r2SCAN run on α-quartz silicon(IV) oxide, N–C defect pair (NO–CO), C1-symmetric defect with net charge +1 finished: length of the defect's C-N bond = 1.333 Å, net integrated spin magnetization = 0 Bohr magnetons